## Sc2AsPO8 [I-4m2]
r2SCAN results
hole effective mass (harmonic mean over directions): 3.023 m0
ScPO₄–ScAsO₄ mixing energy (I41/amd endmembers as reference): 6.212 meV per atom